First-principles data

VMo2NbSe8 [P-6m2], As_Se center (site 4 of 4), 1 in 24
functional: r²SCAN
remark: doubtful
density of states within about 0.4 eV of the Fermi level: 0.258 states/eV per atom
spin polarisation near the Fermi level: 7.73 %
net spin moment of the cell: 5.146 μB

Zr5TaRu8AlGa [P2/m]
functional: HSE
density of states within about 0.4 eV of the Fermi level: 0.210 states/eV per atom
energy of mixing from Zr5TaRu8Ga2 and Zr5TaRu8Al2 in the P2/m structure: -0.260 meV/atom

In4AlPSb4 [R3m]
functional: LDA
density of states within about 0.4 eV of the Fermi level: 0.060 states/eV per atom

Sc2Pt9Ni [P4/mmm], Au_Pt center (site 1 of 4), 1 in 18
functional: HLE17
density of states within about 0.4 eV of the Fermi level: 0.800 states/eV per atom
spin polarisation near the Fermi level: -16.46 %

Sr2PtPd3 [R-3m], neutral H_i center, 24-atom cell
functional: r2SCAN+D3(BJ)-ATM
density of states within about 0.4 eV of the Fermi level: 0.422 states/eV per atom

Rh5PdSe8 [I-4m2], neutral Se-on-Rh antisite (6-fold site), 28-atom cell
functional: HSE
density of states within about 0.4 eV of the Fermi level: 0.366 states/eV per atom

HfCo4Zn8 [C2/m], neutral Co-on-Zn antisite (12-fold site), 26-atom cell
functional: r²SCAN
density of states within about 0.4 eV of the Fermi level: 0.469 states/eV per atom
spin polarisation near the Fermi level: -18.39 %
net spin moment of the cell: 13.46 μB
largest spin moment on one atom: 1.817 μB

Sr2CaV2O7 [Amm2]
functional: r²SCAN
density of states within about 0.4 eV of the Fermi level: 0.304 states/eV per atom

SrLaRu2Ge2 [P4mm], neutral Ru_La center, 24-atom cell
functional: r2SCAN+SOC
density of states within about 0.4 eV of the Fermi level: 0.704 states/eV per atom

Sc3ZrO [Pm-3m], neutral v_Sc center, 40-atom cell
functional: vdW-DF3-opt2
density of states within about 0.4 eV of the Fermi level: 1.307 states/eV per atom

TaNiSi [R-3m]
functional: r²SCAN
density of states within about 0.4 eV of the Fermi level: 0.504 states/eV per atom

Y8Ge5Te [I-4], Si_Ge center (site 1 of 2), 1 in 10
functional: HSE
density of states within about 0.4 eV of the Fermi level: 0.615 states/eV per atom

Pd9CuIn2 [P4/mmm], neutral v_Pd center (site 1 of 4), 24-atom cell
functional: r²SCAN
density of states within about 0.4 eV of the Fermi level: 0.727 states/eV per atom

Mn2Au4Pd3 [C2/m]
functional: GGA-PBEsol
remark: not the ground state
density of states within about 0.4 eV of the Fermi level: 0.446 states/eV per atom
spin polarisation near the Fermi level: -27.07 %
largest spin moment on one atom: 3.985 μB

ScRhCoIn [F-43m], neutral v_Co center, 32-atom cell
functional: GGA-PBEsol
density of states within about 0.4 eV of the Fermi level: 0.520 states/eV per atom

Ge3Si6C [Imm2], neutral Si_Ge center (site 1 of 3), 50-atom cell
functional: BEEF-vdW
density of states within about 0.4 eV of the Fermi level: 0.060 states/eV per atom

Ta3W4N7 [P-6m2], Sn_W center (site 1 of 2), 8.33% Sn
functional: LDA
density of states within about 0.4 eV of the Fermi level: 0.312 states/eV per atom

TaNbCu2Al2 [Amm2], neutral Al-on-Cu antisite (site 2 of 3), 36-atom cell
functional: r2SCAN+D3(BJ)+SOC
density of states within about 0.4 eV of the Fermi level: 0.526 states/eV per atom

modified-fluorite RuO2
functional: AM05
density of states within about 0.4 eV of the Fermi level: 0.541 states/eV per atom

NbAl8 [R3m], far pair
functional: HSE
density of states within about 0.4 eV of the Fermi level: 0.303 states/eV per atom

Sc4Rh2AuCu [R-3m], Ni_Cu center, 1 in 4
functional: HSE
density of states within about 0.4 eV of the Fermi level: 0.460 states/eV per atom

Co3Ag3Cu [R3m]
functional: SOGGA11
density of states within about 0.4 eV of the Fermi level: 0.832 states/eV per atom
spin polarisation near the Fermi level: -59.74 %
largest spin moment on one atom: 1.664 μB

RhO2 [Pa-3]
functional: HSE
density of states within about 0.4 eV of the Fermi level: 0.572 states/eV per atom

Sc2HfZr5N8 [I4/mmm]
functional: r²SCAN
density of states within about 0.4 eV of the Fermi level: 0.293 states/eV per atom
energy of mixing from ScZr3N4 and ScHf3N4 in the Pm-3m structure: -2.613 meV/atom